We ran r2SCAN+rVV10 on the reaction MoF6 → MoF4* + F* + F* (in which further bonds part too) on bare Mo(110) (1.12 nm² cell) (remark: not checked against measurements; other bonds change too) and found that its reaction energy (from the separated reactants to the adsorbed products, with the surface annealed) is -6.08 eV.
We ran RPBE//rev-vdW-DF2 on the reaction cyclo[C(CH2CH3)(O)CCCHCH]* + O* → cyclo[C(CH2CH3)(O)CCCCH]* + OH* on Ru(10-15) (remark: not checked against measurements) and found that its reaction energy (each species adsorbed separately) is 0.42 eV.